Computed values

formula & case & functional & remark & result \\
\hline
Mo(110), with half a layer of O in threefold hollows (2×1) & band of the skeletal bend at N bonded to two C and two Mo (mixed with the antisymmetric Mo-N stretch of N bonded to two C and two Mo; the lower in wavenumber of 2 such; one mode per cell) at the reacting site after the step SiMe3(NMe2) → SiMe3* + NMe2*, 1.1 nm² cell & r2SCAN+rVV10 & not checked against measurements; the product may have lower forms & infrared intensity (per cell, field normal to the surface) 0.0 km/mol \\
AlN(0001), with OH on three in four of the top Al atoms and H2O on the rest & band of the bend of OH bonded to Al (mixed with the torsion of OH2 bonded to Al; Al-O stretch of OH bonded to Al; the lower in wavenumber of 2 such; 5 modes per cell), 1.0 nm² cell & PBEsol & not checked against measurements; the slab has an unscreened polarization field; rough, from few k-points & infrared intensity (per cell, summed over both in-plane directions) 440 km/mol \\
SiO$_{2}$(101) (α-cristobalite, 4.9 single silanols/nm²) & band of the symmetric Ga-O stretch of OH bonded to Ga (mixed with the Ga-O stretch of O bonded to Ga and Si; one mode per cell) at the reacting site before the step Ga-O-H* + HfCl4 → Ga-O-HfCl3* + HCl (earlier: GaMe3 binds at O-H and loses Me as CH4, then H2O replaces the grafted group's Me with OH, releasing CH4 (twice)), 1.6 nm² cell & r2SCAN+rVV10 & not checked against measurements; less sure, as it couples to atoms that were held & infrared intensity (per cell, field normal to the surface) 5.4 km/mol \\
H–Si(100)(2×1) with one Si–H bond per dimer atom & band of the skeletal bend at Mo bonded to three N and Si (mixed with the motion of the slab's own bonds; the lower in wavenumber of 2 such; one mode per cell) at the reacting site after the step Si-H* + Mo(NtBu)2(NMe2)2 → Si-Mo(NtBu)2(NMe2)* + HNMe2, 1.2 nm² cell & rev-vdW-DF2 & not checked against measurements; the product may have lower forms; less sure, as it couples to atoms that were held & infrared intensity (per cell, field normal to the surface) 0.0 km/mol \\
clean Ru(0001) & band of the rock of CH3 bonded to N (the highest in wavenumber of 3 such; one mode per cell) at the reacting site after the step SiMe3* → SiMe2* + Me* (earlier: SiMe3(NMe2) dissociates at its bond to NMe2), 1.0 nm² cell & r2SCAN+rVV10 & not checked against measurements; the product may have lower forms & infrared intensity (per cell, field normal to the surface) 2.4 km/mol \\
β-Si$_{3}$N$_{4}$(0001) (NH$_{2}$: 6.0 nm⁻², NH: 6.0 nm⁻²) & band of the antisymmetric N-H stretch of weakly hydrogen-bonded NH2 bonded to Si (4 modes per cell) at the reacting site before the step Ru(chd)(CO)3 → Ru(chd)(CO)2* + CO (chd = 1,3-cyclohexadiene), 1.5 nm² cell & r2SCAN+rVV10 & not checked against measurements & infrared intensity (per cell, field normal to the surface) 15 km/mol \\
H-passivated Si$_{0.5}$Ge$_{0.5}$(100)-2×1 surface with one H atom per dimer atom & band of the symmetric C-H stretch of CH2 bonded to C and N (one mode per cell) at the reacting site after the step Si-H* + Hf(NEtMe)4 → Si-Hf(NEtMe)3* + HNEtMe, 1.2 nm² cell & PBEsol & not checked against measurements; one random arrangement of the alloy; the product may have lower forms & infrared intensity (per cell, field normal to the surface) 13 km/mol \\
hydroxylated (001) face of monoclinic-phase ZrO$_{2}$ with bridge-bonded OH at an areal density of 7.5 nm⁻² & band of the bend of OH bonded to two Zr (the highest in wavenumber of 4 such; one mode per cell) at the reacting site after the step O-H* + MoO2Cl2 → O-MoO2Cl* + HCl, 1.1 nm² cell & PBEsol & not checked against measurements; the product may have lower forms & infrared intensity (per cell, field normal to the surface) 0.3 km/mol \\
amorphous InGaZnO4 with 6.9 OH per nm² & band of the twist of CH2 bonded to C and N (mixed with the rock of CH3 bonded to C; the lower in wavenumber of 2 such; one mode per cell) at the reacting site before the step O-SiH2(NEt2)* + H2O → O-SiH2(OH)* + HNEt2 (earlier: SiH2(NEt2)2 binds at O-H and loses NEt2 as HNEt2), 1.2 nm² cell & PBEsol & not checked against measurements; one small patch, and a learned potential made the glass & infrared intensity (per cell, field normal to the surface) 3.4 km/mol \\
hydroxylated ($\bar{1}$11) surface of monoclinic HfO$_{2}$ with 2.3 terminal OH/nm² and 2.3 bridging OH/nm² & band of the bend of OH bonded to two Hf (the higher in wavenumber of 2 such; one mode per cell) at the reacting site before the step O-H* + GaEt3 → O-GaEt2* + C2H6, 1.3 nm² cell & PBEsol & not checked against measurements & infrared intensity (per cell, field normal to the surface) 0.0 km/mol \\
clean (110) facet of rutile SnO$_{2}$ & band of the Mo-O stretch of O bonded to Mo and Sn (one mode per cell) at the reacting site after the step MoO2Cl2 → MoO2Cl* + Cl*, 1.3 nm² cell & PBEsol & not checked against measurements; the product may have lower forms & infrared intensity (per cell, field normal to the surface) 17 km/mol \\
clean GaN(10$\bar{1}$0) slab & band of the antisymmetric C-H stretch of CH3 bonded to Si (the 2nd highest in wavenumber of 3 such; 2 modes per cell) at the reacting site after the step SiMe3(NMe2) → SiMe3* + NMe2*, 1.0 nm² cell & rev-vdW-DF2 & not checked against measurements; the product may have lower forms & infrared intensity (per cell, field normal to the surface) 1.2 km/mol \\
bare W(110) & band of the antisymmetric W-C stretch of C bonded to O, Ru and three W (one mode per cell) at the reacting site after the step Ru(dmbd)(CO)3 → Ru(dmbd)(CO)2* + CO* (dmbd = 2,3-dimethylbutadiene), 1.1 nm² cell & rev-vdW-DF2 & not checked against measurements; the product may have lower forms & infrared intensity (per cell, field normal to the surface) 0.3 km/mol \\
clean Rh(111) & band of the skeletal bend at C bonded to Ni and O (mixed with the skeletal bend at Ni bonded to three C and three Rh; 2 modes per cell) at the reacting site after the step Ni(CO)4 → Ni(CO)3* + CO*, 1.0 nm² cell & rev-vdW-DF2 & not checked against measurements; the product may have lower forms & infrared intensity (per cell, field normal to the surface) 0.6 km/mol \\
bare Cu(100) & band of the Mo-O stretch of O bonded to Cu and Mo (one mode per cell) at the reacting site after the step MoO2Cl2 → MoO2Cl* + Cl*, 1.0 nm² cell & PBEsol & not checked against measurements; the product may have lower forms & infrared intensity (per cell, field normal to the surface) 3.5 km/mol \\
bare Ir(111) & band of the bend of CH bonded to two C and Ru (mixed with the bend of CH bonded to two C and Ir; the 2nd highest in wavenumber of 6 such; one mode per cell) at the reacting site after the step RuCp2 → Ru(C5H5)* + C5H5*, 1.0 nm² cell & rev-vdW-DF2 & not checked against measurements; the product may have lower forms & infrared intensity (per cell, field normal to the surface) 0.0 km/mol \\